Computed values

Q: What does HSE06 give for RuCo2Ni2 (space group C2/m, monoclinic)?
A: The net magnetic moment μ is 1.38 μ_B/atom.

Task: estimate the HSE06 result for Fe3RhCo2 (space group P4/mmm, tetragonal).
Answer: net magnetic moment μ 2.44 μ_B/atom